NiCuAg3 [Cm]; PET-OMat-S (machine-learned potential); shear modulus (Hill average): 18.67 GPa; Young's modulus (Hill average): 52.93 GPa; highest zone-centre vibration of the computed cell: 189.4 cm⁻¹; energy of mixing from NiCu4 and NiAg4 in the I4/m structure: 53.18 meV/atom; Poisson's ratio (Hill average): 0.418; longitudinal speed of sound in a polycrystal: 3.679 km/s
CaMoAsO6 [P312]; PET-OMat-S (machine-learned potential); shear modulus (Hill average): 32.73 GPa; Young's modulus (Hill average): 88.78 GPa; elastic constant C11: 213.8 GPa; elastic constant C12: 155.7 GPa; elastic constant C13: 49.07 GPa; elastic constant C33: 107.5 GPa
Li3CuCl4 [#121]; r2SCAN; shear modulus (Hill average): 9.56 GPa; Young's modulus (Hill average): 26.00 GPa; elastic constant C11: 37.84 GPa; elastic constant C12: 27.36 GPa; elastic constant C13: 27.47 GPa
SrCa2PbSe4 [#10]; PET-MAD-S 1.6 (machine-learned potential); shear modulus (Hill average): 31.26 GPa; Young's modulus (Hill average): 77.40 GPa; highest zone-centre vibration of the computed cell: 217.5 cm⁻¹; Poisson's ratio (Hill average): 0.238; longitudinal speed of sound in a polycrystal: 4.230 km/s; transverse speed of sound in a polycrystal: 2.481 km/s